First-principles data

LiNaS6Ta2 (space group R3)
functional: MACE-MPA-0 (machine-learned potential)
energy of formation: -0.92 eV per atom

CaIrO3-type gallium(III) oxide (space group Cmcm)
functional: PBE
theoretical smallest direct gap: 1.500 eV
measured: Ga2O3 (β, C2/m): smallest direct gap 4.9 eV (ARPES)

Se2Te2WZr (space group P3m1), in the unit cell of WMoSe2Te2
functional: rev-vdW-DF2
mean distance to the nearest neighbour: 2.672 Å
mean distance from the Zr site to its 6 nearest neighbours: 2.786 Å

CrNbSe4 (space group Cmmm)
functional: r2SCAN
density of states within about 0.2 eV of the Fermi level: 0.362 states/eV per atom
spin polarisation near the Fermi level: 52.26 %
largest spin moment on one atom: 2.818 μB

Cu2Se (space group R-3m)
functional: GW (G0W0 from PBE)
theoretical smallest direct gap: 0.397 eV
measured: Cu2Se (fluorite, Fm-3m): band gap 1.2 eV (300 K, direct, uncertain)

InGaNAs (space group Pmm2)
functional: PBE
density: 5.843 g/cm³
mean distance to the nearest neighbour: 2.206 Å
lattice constant a: 3.565 Å
lattice constant b: 3.909 Å
lattice constant c: 5.576 Å
mean distance from the N site to its 4 nearest neighbours: 2.158 Å

Ba2O6TaTi (space group P4/mmm)
functional: revPBE
volume: 13.9 Å³ per atom

Ge2MoSi2Ta (space group Cm)
functional: PBEsol
density: 9.061 g/cm³
mean distance to the nearest neighbour: 2.644 Å
lattice constant a: 8.780 Å
lattice constant b: 3.269 Å
lattice constant c: 6.583 Å
β of the conventional cell: 111.9 °

CsFeMnO4 (space group Cm)
functional: PBE+U
largest spin moment on one atom: 4.200 μB

Co3Fe4Ni (space group Cmmm)
functional: r2SCAN
net moment: 2.29 μB per atom

Ru7Co (space group Pmmm)
functional: PET-OMat-S (machine-learned potential)
volume: 13.5 Å³ per atom

L12 FeNi3 (space group Pm-3m), +1% uniaxial strain along [111]
functional: EAM (force field)
energy relative to the unstrained cell: 1.728 meV/atom
uniaxial stress, positive in tension: 5.207 GPa